| formula | symmetry | theory | remark | mixing energy relative to Ra2SrS3 and Ra2SrSe3 in the Immm structure [meV/atom] |
|---|---|---|---|---|
| Ra4Sr2Se5S | C2/m | HSE12 | doubtful: it includes the strain energy of another functional's geometry | 3.510 |